First-principles data

Compound & Symmetry & Case & Theory & Remark & Result \\
\hline
clean CoSi2(111) surface with Si–Co–Si trilayer termination & - & Si atom (bonded to 2 H and 2 N, and to Co of the surface) of intact adsorbed SiH2(NMe2)2, coverage 0.91 per nm² & PBEsol ΔSCF on r²SCAN+rVV10 geometries & not checked against measurements; partly dissociated, with a bond stretched by over 18% & core-level Si 2p3/2 binding-energy shift (relative to Si bonded to 2 H and 2 N in gaseous SiH2(NMe2)2, after adding the adsorbate-free surface's work function) -1.12 eV \\
H/Si(111) at a coverage of one H on every top-layer Si atom & - & etch step (*Si)SiBr3 + HCl(g) → *SiH + SiBr3Cl(g) (HCl breaking the last Si-Si back bond), 1.15 nm² cell & r²SCAN+rVV10 & - & change in the cell's outward dipole (at the transition state, from the surface before the step) -0.08 e Å; Hirshfeld charge of the reacting Cl atom (at the transition state) -0.17 e; Hirshfeld charge of the reacting H atom (at the transition state) -0.04 e; change in the cell's outward dipole (after the step, with any gaseous product gone, from the surface before the step) 0.18 e Å \\
Pbcn ZrO2 (111) slab in vacuum (5 cation layers) & - & indexed on a 5.0 × 5.6 × 5.2 Å cell, with 2 × (O replaced by 2 F) on each face per 48 Å² cell & r²SCAN+rVV10 & not checked against measurements; the Pbcn crystal isn't quite a minimum & change from the bulk in the spacing between cation layers 1 and 2 (counted from the surface, mean of both faces) 1.2 %; change from the bulk in the spacing between cation layers 2 and 3 (counted from the surface, mean of both faces) 0.7 % \\
the gas-phase abstraction GeH4 + Cl → GeH3 + HCl & - & - & ωB97X-D3(BJ) & - & Ge-H distance (reacting bond in the first reactant) 1.53 Å; Ge-H Mayer bond order (reacting bond in the first reactant) 0.96; Hirshfeld charge on the Ge in the first reactant 0.24 e \\
bare Ru(0001) & - & reaction Hf(OtBu)4 → C16H35HfO4* + H* (by C-H scission; Hf(OtBu)4 = tetrakis(tert-butoxo)hafnium) at a full inhibitor layer of aniline (bound by aniline → C6H6N* + ½ H2; 1.9 per nm²), 1.57 nm² cell, gas at 10 Pa & transition-state theory on r²SCAN+rVV10 & not checked against measurements; with estimated vibrations & log10 of the prefactor of the reaction from the adsorbed state in s⁻¹ (250 °C) 12.7; log10 of the rate constant of the reaction from the adsorbed state in s⁻¹ (250 °C) 3.3 \\
non-crystalline In–Ga–Zn oxide with [In]:[Ga]:[Zn] = 2:3:1 & - & O atom (bonded to 2 Ga and 1 Zn; to 1 In, 1 Ga and 1 Zn without the defect; 3.40 Å from the defect) at an O vacancy holding one H (charge -1; as H on metal; the missing O was bonded to 1 In, 2 Ga and 1 Zn; nearest metals Zn at 1.5 Å, Ga at 1.8 Å, Ga at 2.1 Å, Zn at 2.6 Å and In at 3.6 Å) & r2SCAN & such values missed their lab check; a learned potential made the glass; metals trap two of the electrons, and in HSE06 such forms are almost never as stable as charge +1 & quadrupole coupling C_Q of ¹⁷O 5.00 MHz; field-gradient asymmetry η 0.28 \\
(100) twin boundary in monoclinic HfO2 & - & - & HSE06 & from thin grains and few k-points, so it can be tenths of an eV off & computed band gap 5.67 eV; highest occupied level relative to the bulk valence band maximum 0.01 eV; lowest empty level relative to the bulk conduction band minimum 0.00 eV \\
the gas-phase ligand exchange Ir(acac)(CO)2 + AlCl3 → IrCl(CO)2 + Al(acac)Cl2 & - & acac: acetylacetonate & ωB97M-V//ωB97X-D3(BJ) & not checked against measurements & reaction enthalpy at 298 K -49.3 kJ/mol; Gibbs energy of reaction at 100 °C and 1 bar -58.4 kJ/mol; Gibbs energy of reaction at 200 °C and 1 bar -60.7 kJ/mol; Gibbs energy of reaction at 300 °C and 1 bar -62.9 kJ/mol; Gibbs energy of reaction at 400 °C and 1 bar -65.0 kJ/mol \\
alpha-aluminum(III) oxide & - & complex of an Al vacancy defect and F on the O site, charge 0, spin 1, about C1 symmetry, nucleus: Al with 6 O at 1.82 to 1.99 Å, 1.93 Å from the atom with the most spin & HSE06 & the isotropic part lacks core polarization & isotropic ²⁷Al hyperfine coupling a -12.1 MHz; axial ²⁷Al hyperfine coupling b (A∥ = a + 2b) 0.68 MHz \\
tetragonal (P42/nmc) Hf0.5Zr0.5O2 with Al on 3.12% of the cation sites and F on 1.56% of the anion sites & - & stress-free, one quasi-random Zr16Hf15AlO63F cell & PBEsol & the same calculation in r2SCAN+rVV10 missed its lab check; functionals disagree widely & mean static permittivity (at fixed strain) 59.1; lowest principal static permittivity (at fixed strain) 19.6; middle principal static permittivity (at fixed strain) 74.7; highest principal static permittivity (at fixed strain) 83.1 \\
the aqueous cleavage of the Si-H bond of Si(SiH3)(OH)2-H (a cluster model of silicon) by F⁻ & - & 3 further explicit waters, etchant at 1 mol/L, associative path & LC-ωPBE-D3(BJ)/SMD//B3LYP-D4 & this method missed its lab check & Gibbs energy barrier at 25 °C (largest rise from the reactants or any minimum reached first) 80.4 kJ/mol; log10 of the Eyring rate per bond in s⁻¹ (25 °C, 1 mol/L of etchant) -1.3 \\
low quartz (silicon(IV) oxide) & - & complex of N on the O site and Ga on the Si site, charge 0, spin 1, about C1 symmetry, nucleus: O with 1 Si at 1.59 Å and 1 Ga at 1.77 Å, 2.86 Å from the atom with the most spin & HSE06 & - & net p spin on the atom (in its PAW sphere) 0.011 electrons \\
gas-phase dissociative electron attachment e⁻ + SnH2Me → SnHMe + H⁻ & - & - & B2GP-PLYP-D3(BJ)//ωB97X-D3(BJ) & not checked against measurements & thermochemical threshold energy at 0 K 1.39 eV \\
amorphous Si3N4 with 4.3 F and 4.3 NH per nm² & - & etch step (*N)2SiF2 + HF(g) + HF(g) → (*N)SiF3 + *NH + HF(g) (HF breaking the Si-N back bond, with a second HF as the proton's relay; once the site has reacted with 1 HF), at the Si that starts bonded to F at 1.58, F at 1.58, N at 1.72 and N at 1.74 Å, whose 1.72 Å bond breaks, 1.16 nm² cell & r²SCAN+rVV10 & one patch of a glass that a learned potential made; one site of one small amorphous model; the saddle covers only part of the step; the surface is metastable, as it has a lower form & Si-F distance at the transition state (a bond that the reaction forms) 2.16 Å; F-H distance at the transition state (a bond that the reaction forms) 1.24 Å; N-H distance at the transition state (a bond that the reaction forms) 1.13 Å; F-H distance at the transition state (a bond that the reaction breaks, shorter of two) 1.07 Å; F-H distance at the transition state (a bond that the reaction breaks, longer of two) 1.35 Å; Si-N distance at the transition state (a bond that the reaction breaks) 1.84 Å \\
gas-phase ligand exchange Ru(C2H5)Cp(CO)2 + BH3 → RuHCp(CO)2 + BH2CH2CH3 & - & - & transition-state theory with Eckart tunneling on r²SCAN-D4//ωB97X-D3(BJ) & not checked against measurements; part of the path wasn't followed, so the barrier may be higher & log10 of the rate constant in cm³ molecule⁻¹ s⁻¹ (100 °C, high-pressure limit) -24.5; log10 of the rate constant in cm³ molecule⁻¹ s⁻¹ (200 °C, high-pressure limit) -22.2; log10 of the rate constant in cm³ molecule⁻¹ s⁻¹ (300 °C, high-pressure limit) -20.7; log10 of the rate constant in cm³ molecule⁻¹ s⁻¹ (400 °C, high-pressure limit) -19.6 \\
MnP-type nickel monosilicide & Pnma, No. 62 & complex of a Ni vacancy defect and Sn on the Ni site, in the lowest form on its migration path & PBEsol & a rival form or path lies close; not checked against measurements & lowest principal value of the elastic dipole (positive if it expands the crystal) 7.2 eV; middle principal value of the elastic dipole (positive if it expands the crystal) 12.2 eV; highest principal value of the elastic dipole (positive if it expands the crystal) 14.0 eV \\
O-vacancy defect in a-In-Ga-Zn-O of metal composition In:Ga:Zn = 3:1:1 (atomic) & - & - & HSE06 & a learned potential made the glass; probably too shallow; leaves out levels buried in the valence band; some of its traps are shallow in r2SCAN, and may ionise in a larger cell & standard deviation over sites of the filled Kohn-Sham defect level (charge 0) 0.44 eV \\
amorphous gallium-zinc oxide (5:1 Ga:Zn) & - & Ga atom (neighbours O at 1.82, 1.85, 1.87 and 1.87 Å; nearest metal Ga at 3.02 Å; 4.5 Å from the defect) at an O vacancy holding one H (charge 0; as H on metal; the missing O was bonded to 2 Ga and 1 Zn; nearest metals Ga at 1.8 Å, Zn at 2.0 Å, Ga at 2.2 Å, Ga at 2.6 Å and Ga at 2.8 Å) & r2SCAN & a learned potential made the glass; this form is never the stable one in HSE06 & net s spin on the atom (in its PAW sphere) 0.004 electrons; net p spin on the atom (in its PAW sphere) 0.003 electrons; net d spin on the atom (in its PAW sphere) 0.001 electrons \\
CHCC(O)CHCCC/Ir(211) adsorption system & - & - & rev-vdW-DF2 & this method missed its lab check & formation energy (against CH4(g), H2O(g) and H2(g)) 8.48 eV \\
cubic yttrium sesquioxide & - & Pd on the Y site, on the 8a site with 6 O neighbours at a mean 2.28 Å & G₀W₀@r²SCAN + r²SCAN relaxation energies & less sure for a partly filled d or f shell; a charge may not be stable; the host's gap may be too narrow; not converged with the cell's size; not checked against measurements & transition level above valence band (-2/-3) 4.42 eV \\
non-crystalline In–Ga–Zn oxide with [In]:[Ga]:[Zn] = 2:2:1 & - & O atom (bonded to 3 In and 1 Ga; 2.96 Å from the defect) at interstitial H (charge -1; as H on metal; nearest metals Ga at 1.6 Å, Ga at 2.4 Å, Zn at 2.5 Å, Zn at 3.0 Å and In at 3.5 Å) & HSE06 on r²SCAN geometries & such values missed their lab check; a learned potential made the glass; usually not the lowest form at this charge; includes a lasting rearrangement of the glass & quadrupole coupling C_Q of ¹⁷O 2.35 MHz \\
amidinate-to-amidine conversion on Cu(111) (iPr-amd* + HCOOH* → HiPr-amd* + HCOO*) & - & HiPr-amd: N,N'-diisopropylacetamidine, iPr-amd: N,N'-diisopropylacetamidinate & RPBE//rev-vdW-DF2 & not checked against measurements & reaction energy (each species adsorbed separately) -0.71 eV \\
free-standing brookite TiO2(001) slab with 6 cation layers & - & indexed on a 9.2 × 5.4 × 5.1 Å cell, with 2 HCl taken up on each face per 50 Å² cell & LDA on r²SCAN+rVV10 geometries & not checked against measurements; these methods wrongly put other TiO2 phases below rutile & energy relative to the bulk rutile (P42/mnm) phase and free HCl at 0 K 62.8 meV per cation; energy of the crystal that it was cut from relative to the bulk rutile (P42/mnm) phase -31.7 meV per cation \\
gaseous silicon dichloride (SiCl2) & - & Cl atom (bonded to Si; one of 2 alike), isolated molecule & r²SCAN+rVV10 & - & bond length Cl-Si 2.08 Å \\
clean (110) facet of W & - & reaction Mo(C6H6)2 → C12H11Mo* + H* (by C-H scission) at a full inhibitor layer of aniline (bound by aniline → C6H6N* + ½ H2; 2.0 per nm²), 1.48 nm² cell, gas at 10 Pa & transition-state theory on rev-vdW-DF2//r²SCAN+rVV10 & not checked against measurements; a spectator ligand has slipped on or left its metal; a structure isn't fully relaxed; an unconfirmed saddle; other bonds change too; with estimated vibrations & log10 of the reaction probability per collision (250 °C) -8.0 \\
diamond-cubic germanium & Fd-3m, No. 227 & substitutional Pt, net spin 1 μB at charge -1 and 0 μB at charge -2 & r2SCAN & the spin is unsure; one charge would lose its carrier to a band; such values missed their lab check & relaxation energy (charge -1, from the geometry of charge -2) 0.05 eV; Huang Rhys factor (charge -1, from the geometry of charge -2) 4.8; effective phonon energy (charge -1, along the -1/-2 configuration coordinate) 10 meV; relaxation energy (charge -2, from the geometry of charge -1) 0.06 eV; Huang Rhys factor (charge -2, from the geometry of charge -1) 5.1; effective phonon energy (charge -2, along the -1/-2 configuration coordinate) 11 meV \\
Σ9 (111)/(-1-15)[1-10] asymmetric tilt grain boundary in CsCl-type RhAl & - & - & r2SCAN & - & shortest Al-Al distance 2.65 Å; shortest Al-Rh distance 2.35 Å; shortest Rh-Rh distance 2.71 Å \\
low-density a-InGaZnO4 model with ρ = 5.24 g·cm⁻³ & - & O atom (neighbours Ga at 1.79 Å (which has 4 O), In at 2.10 Å (5 O), In at 2.21 Å (5 O); 2.0 Å from the defect) at an O vacancy holding one H (charge -1; as H on metal; the missing O was bonded to 1 In, 1 Ga and 1 Zn; nearest metals Ga at 1.8 Å, Zn at 2.1 Å, In at 2.3 Å, Zn at 2.9 Å and Zn at 3.2 Å) & LAK on r²SCAN geometries & such values missed their lab check; a learned potential made the glass; it may ionize in a larger cell; metals trap two of the electrons, and in HSE06 such forms are almost never as stable as charge +1 & quadrupole coupling C_Q of ¹⁷O 5.12 MHz; field-gradient asymmetry η 0.65 \\
gaseous tetrakis(dimethylamino)germane (Ge(NMe2)4) & - & N atom (bonded to 2 C and Ge; one of 4 alike), isolated molecule & HSE06 ΔSCF on r²SCAN+rVV10 geometries & - & core-level N 1s binding energy (from the vacuum level, calibrated to one measured line) 403.65 eV; core-level N 1s binding-energy shift (relative to N bonded to 3 H in gaseous NH3) -1.87 eV \\
elementary step *Al(CH3CH(CH2)CH3)Cl2 → *Al(CH3CH(CH2)CH3)Cl + *Cl on NiAl(110) (Al/Ni-terminated) & - & - & RPBE//rev-vdW-DF2 & this method puts whole depositions too far uphill & reaction energy (each species adsorbed separately) 0.30 eV \\
O vacancy with added H near the amorphous Al2O3/amorphous SiO2 interface & - & 1.2 Å into the amorphous Al2O3 from interface 1 & HISS & one site in one model; a nearby site is lower; a lower state of another sort isn't counted; includes a wider rearrangement of the stack; a lower structure may be missing; not checked against measurements & binding energy (positive if bound) relative to a free H atom (Fermi level at mid-gap of amorphous Al2O3) 2.68 eV \\
third transition state in the aqueous cleavage of the Si-O bond of SiF3-OSO2OH (a cluster model of SiO2 in sulfuric acid) by F⁻ & - & 3 further explicit waters, etchant at 1 mol/L, associative path; at this point: 2 H transfers & ωB97M-V/SMD//B3LYP-D4 & - & Si-O Wiberg bond order (bond to the leaving group) 0.43; intrinsic atomic orbital charge on the central Si 1.98 e; intrinsic atomic orbital charge on the leaving O -0.94 e \\